Simulation summary

tetragonal Co2VTiSb2 (P-4m2)
functional: r2SCAN
calculated bandgap energy: 0.0 eV

D019 Co3W (P63/mmc), -3% strain along [0001], no Poisson relaxation
functional: HSE06
calculated bandgap energy: 0.0 eV